Computed values

[PBEsol+DMFT] V-Mo compound VMo [Pm-3m, #221]: largest lasting moment of a d shell in the paramagnet = 0.135 μB, largest instantaneous moment of a d shell = 1.808 μB, mass enhancement of the quasiparticles = 1.156
[PBEsol+DMFT] HfTi2SiC4 [P3m1, #156]: largest lasting moment of a d shell in the paramagnet = 0.000 μB, largest instantaneous moment of a d shell = 1.477 μB
[PBEsol+DMFT] VSe2 [R3m], at 2 GPa: largest lasting moment of a d shell in the paramagnet = 0.551 μB, largest instantaneous moment of a d shell = 1.867 μB, mass enhancement of the quasiparticles = 1.565
[PBEsol+DMFT] CoSi2 (cobalt silicide) [I4/mcm, #140], at 6 GPa: largest lasting moment of a d shell in the paramagnet = 0.053 μB, largest instantaneous moment of a d shell = 1.310 μB, mass enhancement of the quasiparticles = 1.145